Calculated properties

amorphous In-Ga-Zn oxide (In:Ga:Zn = 2:3:1), O atom (bonded to 2 In and 1 Ga; 3.89 Å from the defect) at interstitial H (charge -1; as H on metal; nearest metals Ga at 1.5 Å, Ga at 1.9 Å, Ga at 3.1 Å, Ga at 3.6 Å and In at 3.8 Å); LAK on r2SCAN geometries (remark: such values missed their lab check; a learned potential made the glass; usually not the lowest form at this charge; includes a lasting rearrangement of the glass); ¹⁷O NMR quadrupolar coupling parameter C_Q: 3.85 MHz
β-Si₃N₄(0001) with mixed OH/NH termination (6.0 and 6.0 groups per nm², respectively), reaction C3H9OSi* + H* → C3H10OSi at a full inhibitor layer of (dimethylamino)trimethylsilane (bound by SiMe3(NMe2) + H* → SiC3H9* + C2H7N; 2.0 per nm²), 1.50 nm² periodic slab model; transition-state theory on rev-vdW-DF2//r2SCAN+rVV10 (remark: r2SCAN+rVV10 missed its lab check on layers' densities and losses; no saddle was found; the product isn't quite the equation's; the slab has a lower form); base-10 logarithm of the per-site net rate in s⁻¹ at 150 °C, assuming no competing reactions: -27.7; base-10 logarithm of the per-site net rate in s⁻¹ at 250 °C, assuming no competing reactions: -18.7; base-10 logarithm of the per-site net rate in s⁻¹ at 350 °C, assuming no competing reactions: -12.7; base-10 logarithm of the per-site net rate in s⁻¹ at 450 °C, assuming no competing reactions: -8.3
gaseous GaCl(NEtMe), name: chloro(ethylmethylamido)gallium; ωB97X-D3(BJ); interatomic distance d(Ga-Cl): 2.176 Å; interatomic distance d(Ga-N): 1.832 Å; Cl–Ga–N interatomic angle: 115 degrees
interstitially dissolved N at the [001] symmetric tilt Σ5 (310) boundary in CsCl-type RhAl, one segregated atom for every 0.84 nm² of boundary; RPBE (remark: not checked against measurements); segregation energy for the energetically preferred site, interstitial solute in bulk RhAl as reference (negative = stable segregation): -2.44 eV